First-principles data

Task: estimate the WC result for a 2D form of VSnS2Se2.
Answer: density of states within about 0.2 eV of the Fermi level 0.507 states/eV per atom, spin polarisation near the Fermi level 58.54 % and largest spin moment on one atom 0.867 μB

Q: What does r2SCAN give for MgLuIn3Tl3 (P-4m2)?
A: The density of states within about 0.2 eV of the Fermi level is 0.476 states/eV per atom.

Q: What does PBEsol give for TaVS5 (I4mm, no. 107) (under an applied pressure of 2 GPa)?
A: The density of states within about 0.2 eV of the Fermi level is 0.555 states/eV per atom.

Task: estimate the vdW-DF-cx result for SiSn (P3m1).
Answer: density of states within about 0.2 eV of the Fermi level 0.164 states/eV per atom

Q: What does LAK give for PtPd3Ge2Si2 (Pm, no. 6) (under an applied pressure of 4 GPa)?
A: The density of states within about 0.2 eV of the Fermi level is 0.224 states/eV per atom.

Task: estimate the PBEsol result for Ag2CoMnO4 (I-4m2, no. 119).
Answer: density of states within about 0.2 eV of the Fermi level 0.723 states/eV per atom, spin polarisation near the Fermi level -38.31 % and largest spin moment on one atom 3.623 μB

Q: What does PBE+SOC give for fcc aluminium?
A: The density of states within about 0.2 eV of the Fermi level is 0.381 states/eV per atom and the mean Fermi velocity is 14.83 10⁵ m/s.

Q: What does LDA give for Fe7Co (Cmmm, no. 65)?
A: The density of states within about 0.2 eV of the Fermi level is 0.966 states/eV per atom, the spin polarisation near the Fermi level is 16.92 % and the largest spin moment on one atom is 2.454 μB.

Task: estimate the SCAN result for HfZr4N5 (I4/m, no. 87).
Answer: density of states within about 0.2 eV of the Fermi level 0.336 states/eV per atom

Q: What does rSCAN give for B20 RhSn (uniaxial [110] strain of -1%) (remark: doubtful)?
A: The density of states within about 0.2 eV of the Fermi level is 0.229 states/eV per atom.

Task: estimate the PBEsol result for BaSrNbTiO6 (P4mm, no. 99) ((001) in-plane biaxial strain of +2.4%).
Answer: density of states within about 0.2 eV of the Fermi level 0.213 states/eV per atom, energy relative to the unstrained cell 16.31 meV/atom and mean in-plane stress, positive in tension 8.391 GPa

Q: What does PBEsol give for Hf2ZrTiN4 (Cm, no. 8)?
A: The density of states within about 0.2 eV of the Fermi level is 0.379 states/eV per atom.

Q: What does PBEsol give for LaIr2Si2 (I4/mmm)?
A: The density of states within about 0.2 eV of the Fermi level is 0.383 states/eV per atom, the Drude plasma energy (mean over directions) is 4.025 eV, the Drude plasma energy (in the basal plane) is 3.339 eV, the Drude plasma energy (along c) is 5.129 eV, the resistivity times mean free path, ρλ (mean over directions) is 16.52 10⁻¹⁶ Ω m² and the resistivity times mean free path, ρλ (in the basal plane) is 21.98 10⁻¹⁶ Ω m².

Q: What does PBE+U give for Sr2CuSbO6 (Fm-3m, no. 225) (uniaxial [001] strain of +2%)?
A: The density of states within about 0.2 eV of the Fermi level is 0.237 states/eV per atom and the largest spin moment on one atom is 0.000 μB.

Q: What does PBE give for SbAgSn2Al2 (P-6m2, no. 187) (remark: doubtful: the k-mesh, or the interpolation on it, may be too coarse)?
A: The density of states within about 0.2 eV of the Fermi level is 0.386 states/eV per atom.

Q: What does rSCAN give for CoPd3Ge2Si2 (Pm, no. 6)?
A: The density of states within about 0.2 eV of the Fermi level is 0.280 states/eV per atom.

Task: estimate the optB88-vdW result for Ti3FeSi4 (R3, no. 146) (cell parameters taken from Mn3FeSi4).
Answer: density of states within about 0.2 eV of the Fermi level 0.613 states/eV per atom

Q: What does PBEsol give for NbNiSi (F-43m, no. 216) ((111) in-plane biaxial strain of -0.75%)?
A: The density of states within about 0.2 eV of the Fermi level is 0.927 states/eV per atom, the mean Fermi velocity is 3.134 10⁵ m/s, the energy relative to the unstrained cell is 1.620 meV/atom and the mean in-plane stress, positive in tension is -2.297 GPa.

Task: estimate the LDA result for Ti6InPb (P-6m2, no. 187) (-3% biaxial strain in (11-20), no Poisson relaxation) (remark: doubtful).
Answer: density of states within about 0.2 eV of the Fermi level 0.815 states/eV per atom

Task: estimate the optB88-vdW result for AuCuSn8 (C222, no. 21) (uniaxial [100] strain of +2%) (remark: doubtful).
Answer: density of states within about 0.2 eV of the Fermi level 0.539 states/eV per atom

Q: What does r2SCAN give for Ru3Pd2Ge2Si3 (Cmmm, no. 65) (under an applied pressure of 3 GPa) (remark: doubtful)?
A: The density of states within about 0.2 eV of the Fermi level is 0.277 states/eV per atom.

Q: What does PBEsol give for a sheet of YCI (+0.75% uniaxial strain along a shortest lattice vector)?
A: The density of states within about 0.2 eV of the Fermi level is 0.275 states/eV per atom, the energy relative to the unstrained cell is 0.202 meV/atom and the uniaxial stress, positive in tension is 0.781 N/m.

Task: estimate the RPBE result for NbV4Mo (F-43m, no. 216) (remark: doubtful).
Answer: density of states within about 0.2 eV of the Fermi level 0.564 states/eV per atom

Task: estimate the PBEsol result for TaZr2N3 (I4/mmm, no. 139) (uniaxial [100] strain of +1.5%).
Answer: density of states within about 0.2 eV of the Fermi level 0.357 states/eV per atom and uniaxial stress, positive in tension 4.134 GPa